Computed values

At the DFT-r2SCAN level, SrTiBr6 (#166) shows a harmonic mean of the directional hole effective masses of 3.187 m0. At the MGGAC level, K4OBrI (#107) (remark: doubtful) shows a harmonic mean of the directional hole effective masses of 1.925 m0. At the DFT-PBEsol level, In3P2As (#119) (remark: doubtful: the gap is so narrow that the bands may be inverted) shows a harmonic mean of the directional hole effective masses of 0.049 m0. According to TM, Bi2Sb2S3Se3 (#160) (remark: doubtful) has a harmonic mean of the directional hole effective masses of 1.342 m0. At the WC level, CsIn4Cl5 (I4/m) shows a harmonic mean of the directional hole effective masses of 0.759 m0. According to TASK, Pb2SrS3 (#164) has a harmonic mean of the directional hole effective masses of 0.331 m0. According to optB86b-vdW, Sn4SSe7 (#156) has a harmonic mean of the directional hole effective masses of 0.496 m0. At the DFT-PBEsol level, Ba4O3F2 (#12) (remark: doubtful: two programs disagree under PBEsol) shows a harmonic mean of the directional hole effective masses of 3.039 m0. According to r2SCAN+D3(BJ), CaAgI2Br (C2) has a harmonic mean of the directional hole effective masses of 1.145 m0. At the DFT (LDA) level, Cs2GaScO4 (#10) shows a harmonic mean of the directional hole effective masses of 0.894 m0. According to DFT-PBEsol, B6P (#166) has a harmonic mean of the directional hole effective masses of 0.717 m0. According to DFT (LDA), ZnIn2Se4 (#111) has a harmonic mean of the directional hole effective masses of 0.235 m0. According to GLLB-SC, BaPb3S4 (#65) (remark: doubtful) has a harmonic mean of the directional hole effective masses of 0.211 m0. At the DFT-r2SCAN level, Na2HfF6 (#189) (remark: doubtful: two programs disagree under PBEsol) shows a harmonic mean of the directional hole effective masses of 5.406 m0. At the optB88-vdW level, Rb2AgRhH6 (#164) shows a harmonic mean of the directional hole effective masses of 2.056 m0. At the DFT-r2SCAN level, RbMg4P2Sb (P4/mmm) shows a harmonic mean of the directional hole effective masses of 1.038 m0. At the DFT-r2SCAN level, CaSnN2 (#122) shows a harmonic mean of the directional hole effective masses of 0.803 m0. At the DFT-PBEsol level, YSc2Cu3O6 (#12) (remark: doubtful: it relaxed to a cell whose proportions differ from the given one's by over 8%) shows a harmonic mean of the directional hole effective masses of 3.106 m0, a polycrystalline shear modulus in the Voigt-Reuss-Hill approximation of 42.83 GPa, an E_VRH of 116.7 GPa, a highest Gamma-point phonon wavenumber of the calculated cell of 688.2 cm⁻¹, a mixing energy relative to ScCuO2 and YCuO2 in the R-3m structure of 11.46 meV atom⁻¹ and a Poisson's ratio νH in the Hill approximation of 0.362. At the vdW-DF3-opt2 level, BaCdF4 (#36) shows a harmonic mean of the directional hole effective masses of 1.964 m0. According to DFT-r2SCAN, YCuTeS (Cm) has a harmonic mean of the directional hole effective masses of 0.338 m0, a polycrystalline shear modulus in the Voigt-Reuss-Hill approximation of 30.78 GPa, an E_VRH of 79.66 GPa, a highest Gamma-point phonon wavenumber of the calculated cell of 289.1 cm⁻¹, a mixing energy relative to YCuS2 and YCuTe2 in the P3m1 structure of 39.94 meV atom⁻¹ and a Poisson's ratio νH in the Hill approximation of 0.294. According to OFR2, NaLaTe2 (#166) has a harmonic mean of the directional hole effective masses of 0.881 m0. At the DFT-r2SCAN level, NaCsSeO4 (#82) (remark: doubtful) shows a harmonic mean of the directional hole effective masses of 6.405 m0. At the WC level, Cd6SeS5 (#189) (remark: doubtful) shows a harmonic mean of the directional hole effective masses of 0.456 m0. According to DFT-r2SCAN, MgHgTe2 (Amm2) has a harmonic mean of the directional hole effective masses of 0.294 m0 and a highest Gamma-point phonon wavenumber of the calculated cell of 261.8 cm⁻¹.